Computed values

r²SCAN+rVV10 predicts that Hf$_{0.5}$Zr$_{0.5}$O$_2$:Ca (Pca2₁, 3.12% cation-site substitution, 1.56% of O sites vacant for charge balance) (film orientation (111), +2% biaxial strain, single quasi-random Zr$_{16}$Hf$_{15}$CaO$_{63}$ supercell, lowest unconstrained path located for switching 32 formula units) (remark: not checked against measurements) has a switching barrier of 25.1 meV per formula unit.
HSE06 on r²SCAN+rVV10 geometries predicts that ZrO$_2$:Y (Pca2₁, 6.25% cation-site substitution, 1.56% of O sites vacant for charge balance) (film orientation (001), biaxial strain +1%, one Zr$_{30}$Y$_2$O$_{63}$ SQS, switching path: uniform, polar ↔ spacer layer swap) (remark: not checked against measurements) has a switching barrier of 29.6 meV per formula unit.
DFT (LDA) predicts that wurtzite AlN co-doped with Ca (4.17% of cation sites) and Ta (2.08% of cation sites) (stress-free, single Al$_{45}$Ca$_2$TaN$_{48}$ special quasirandom structure, lowest-barrier path found without constraints for polarization reversal in 48 formula units) (remark: not checked against measurements) has a switching barrier of 88.2 meV per formula unit.
DFT-r2SCAN gives HfO$_2$:Ba (Pca2₁, 3.12% cation-site substitution, 1.56% of O sites vacant for charge balance) (+2% biaxially strained (111) film, disorder represented by a single Hf$_{31}$BaO$_{63}$ SQS, concerted polarization flip via Pbcm as the oxygens pass between cations from one side of their plane to the other) (remark: not checked against measurements) a switching barrier of 179.5 meV per formula unit, an energy of the reversed state relative to the start, with the dopants left in place of 1.4 meV per formula unit and a spontaneous polarization (half the charge switched along c) of 70.9 μC/cm².
DFT (LDA) predicts that Y,Ti-codoped polar orthorhombic (Pca2_1) HfO$_2$ with Y on 6.25% and Ti on 3.12% of the cation sites and compensating vacancies on 1.56% of the O sites (fully relaxed, one Hf$_{29}$Y$_2$TiO$_{63}$ SQS, uniform switching through the tetragonal P4_2/nmc structure) (remark: not checked against measurements; the tetragonal structure is distorted) has a switching barrier of 48.1 meV per formula unit, an energy of the reversed state relative to the start, with the dopants left in place of 1.3 meV per formula unit and a spontaneous polarization (half the charge switched along c) of 51.6 μC/cm².
r²SCAN+rVV10 predicts that polar orthorhombic (Pca21) Hf0.5Zr0.5O2 with Sc on 6.25% of the cation sites and Ta on 6.25% of the cation sites (stress-free, one quasi-random Hf14Zr14Sc2Ta2O64 cell, uniform polarization reversal with oxygen crossing the cation planes, through Pbcm) (remark: not checked against measurements) has a switching barrier of 144.5 meV per formula unit, an energy of the reversed state relative to the start, with the dopants left in place of 0.7 meV per formula unit and a spontaneous polarization (half the charge switched along c) of 67.7 μC/cm².
DFT (LDA) gives wurtzite GaN with Sc on 16.7% of the cation sites ((0001) film at +1% biaxial strain, one quasi-random Ga40Sc8N48 cell, uniform polarization reversal through the layered hexagonal structure) (remark: not checked against measurements) a switching barrier of 388.1 meV per formula unit and an energy of the reversed state relative to the start, with the dopants left in place of 0.2 meV per formula unit.
HSE06 on r²SCAN+rVV10 geometries gives polar orthorhombic (Pca21) Hf$_{0.5}$Zr$_{0.5}$O$_2$ with Lu on 12.5% of the cation sites and Ta on 12.5% of the cation sites (stress-free, single Hf$_{12}$Zr$_{12}$Lu$_4$Ta$_4$O$_{64}$ special quasirandom structure, lowest-barrier path found without constraints for polarization reversal in 32 formula units) (remark: not checked against measurements) a switching barrier of 33.3 meV per formula unit.
DFT-r2SCAN predicts that wz-Ga$_{0.75}$Sc$_{0.25}$N with a cation-site Y concentration of 16.7% (σ = 0, Ga$_{28}$Sc$_{12}$Y$_8$N$_{48}$ SQS (one configuration), homogeneous P reversal, wurtzite → h-BN-like → inverted wurtzite) (remark: not checked against measurements) has a switching barrier of 174.2 meV per formula unit and an energy of the reversed state relative to the start, with the dopants left in place of -3.5 meV per formula unit.
r²SCAN+rVV10 gives FE o-phase ZrO$_2$ (Pca2_1) containing substitutional Y (12.5% of cations, filling adjacent bc cation planes in turn) and compensating O vacancies (3.12% of O sites) (zero stress, Zr$_{28}$Y$_4$O$_{62}$ supercell, lowest-energy unconstrained polarization switching path found for 32 formula units) (remark: not checked against measurements; the polar phase is strongly distorted) a switching barrier of 7.0 meV per formula unit.
r²SCAN+rVV10 predicts that Hf$_{0.5}$Zr$_{0.5}$O$_2$:Al (Pca2₁, 6.25% cation-site substitution, 1.56% of O sites vacant for charge balance) (+2% biaxially strained (111) film, disorder represented by a single Hf$_{15}$Zr$_{15}$Al$_2$O$_{63}$ SQS, concerted polarization flip via Pbcm as the oxygens pass between cations from one side of their plane to the other) (remark: not checked against measurements) has a switching barrier of 159.3 meV per formula unit, an energy of the reversed state relative to the start, with the dopants left in place of 13.9 meV per formula unit, a spontaneous polarization (half the charge switched along c) of 80.1 μC/cm² and a spontaneous polarization (normal to the film) of 45.6 μC/cm².
r²SCAN+rVV10 gives wz-Al$_{0.75}$Sc$_{0.25}$N with a cation-site Ga concentration of 8.33% (ε = +2% (biaxial), (0001) film, Al$_{32}$Sc$_{12}$Ga$_4$N$_{48}$ SQS supercell, collective wurtzite-to-wurtzite inversion via the layered-hexagonal geometry) (remark: not checked against measurements) a switching barrier of 180.6 meV per formula unit and an energy of the reversed state relative to the start, with the dopants left in place of 4.7 meV per formula unit.